Calculated properties

We ran HSE06-D3(BJ)//r2SCAN+rVV10 on the reaction MoOCl4 → MoOCl3* + Cl* on aminated (001) surface of monoclinic HfO<sub>2</sub> with bridging NH<sub>2</sub> and OH densities of 3.8 and 3.8 nm⁻², respectively (slab cell with a surface area of 1.06 nm²) (remark: not checked against measurements; the slab has a lower form) and found that its energy of the adsorbed products relative to the separated reactants is -1.89 eV.

We ran r2SCAN+rVV10 on the reaction RuO4 → RuO4* (between the inhibitors) at a full inhibitor layer of 1-hexyne (bound by BuCCH → C6H9* + ½ H2; 6.3 per nm²), less one molecule per cell, on bare Ru(0001) (1.57 nm² cell) (remark: not checked against measurements) and found that its energy of the adsorbed products relative to the separated reactants is -2.25 eV.

We ran r2SCAN+rVV10 on the reaction O-H* + Ru(EtCp)2 → O-Ru(EtCp)* + EtCpH (Ru(EtCp)2 = bis(ethylcyclopentadienyl)ruthenium) at a full inhibitor layer of pyridine (bound by pyridine → C5H4N* + H*; 2.0 per nm²), less one molecule per cell, on amorphous MoO<sub>3</sub> with 4.1 OH/nm² (model of the native oxide on Mo) (slab cell with a surface area of 1.46 nm²) (remark: not checked against measurements; a structure isn't fully relaxed; one patch of a glass that a learned potential made) and found that its energy of the adsorbed products relative to the separated reactants is -0.09 eV.

We ran RPBE//r2SCAN+rVV10 on the reaction F* + Hf(NMe2)4 → NMe2* + HfF(NMe2)3 (Hf(NMe2)4 = tetrakis(dimethylamido)hafnium) on F-terminated TiN(111) (a full F monolayer on the sites of the next N layer) (slab cell with a surface area of 0.93 nm²) (remark: not checked against measurements; the gaseous product is hardly bound there; the product isn't quite the equation's) and found that its energy of the adsorbed products relative to the separated reactants is 3.18 eV.

When the reaction C6H6N* + H2 → aniline + H* at a full inhibitor layer of aniline (bound by aniline → C6H6N* + H*; 1.4 per nm²) on amorphous SiO<sub>2</sub> after drying, with exposed, strained Si and a free OH coverage of 1.4 per nm² (slab cell with a surface area of 1.45 nm²) is calculated with HSE06-D3(BJ)//r2SCAN+rVV10 (remark: r2SCAN+rVV10 missed its lab check on layers' densities and losses; one patch of a glass that a learned potential made; the slab has a lower form), the energy of the adsorbed products relative to the separated reactants is 0.50 eV, the reaction energy from the separated reactants to the separated products is 1.15 eV, the net reaction energy with reactants and products at infinite separation and the surface annealed is 0.94 eV and the energy required to desorb the gaseous product is 0.65 eV.

When the reaction TaCl5 → TaCl4* + Cl* at a full inhibitor layer of butanethiol (bound by BuSH → C4H9S* + ½ H2; 6.1 per nm²) on clean W(110) (slab cell with a surface area of 1.48 nm²) is calculated with r2SCAN+rVV10 (remark: not checked against measurements; the inhibitors move aside, over an unknown barrier), the energy of the adsorbed products relative to the separated reactants is 1.57 eV.

We ran RPBE//r2SCAN+rVV10 on the reaction C6H9* + H2 → BuCCH + H* at a full inhibitor layer of 1-hexyne (bound by BuCCH → C6H9* + ½ H2; 6.1 per nm²) on clean Cu(111) (slab cell with a surface area of 1.48 nm²) (remark: r2SCAN+rVV10 missed its lab check on layers' densities and losses) and found that its energy of the adsorbed products relative to the separated reactants is 0.34 eV, its reaction energy from the separated reactants to the separated products is -0.51 eV, its net reaction energy with reactants and products at infinite separation and the surface annealed is -0.77 eV and its energy required to desorb the gaseous product is -0.84 eV.

We ran HSE06-D3(BJ)//r2SCAN+rVV10 on the reaction Ru(dmbd)(CO)3 → Ru(dmbd)(CO)2* + CO (Ru(dmbd)(CO)3 = tricarbonyl(2,3-dimethylbutadiene)ruthenium) on hydrogen-terminated silicon (110) surface with one H atom on each topmost Si (slab cell with a surface area of 1.25 nm²) (remark: not checked against measurements) and found that its energy of the adsorbed products relative to the separated reactants is 0.51 eV, its reaction energy from the separated reactants to the separated products is 0.68 eV and its energy required to desorb the gaseous product is 0.17 eV.